Calculated properties

crystal & case & theory & remark & result \\
\hline
otherwise H-covered 4H-SiC(000-1) with bilayer steps & band of the Si-H stretch of SiH3 bonded to Si (the lower in wavenumber of 2 such; one mode per cell) at the reacting site after the step SiH4(g) → SiH3* + H* (at an atom of a step's edge and the lower terrace's nearest (bare Si and bare C); with very narrow terraces), 2.6 nm² cell & r2SCAN+rVV10 & the product may have lower forms & harmonic vibrational frequency 2157 1/cm; anharmonic wavenumber estimated from a Morse potential 2078 1/cm; harmonic band position after H → D exchange 1544 1/cm \\
4H hexagonal SrGeO3 & stress-free, space group P21 & HSE06 on r2SCAN+rVV10 geometries & not checked against measurements; the 4H hexagonal cell's phonons weren't tested & calculated band-gap energy 4.1 eV \\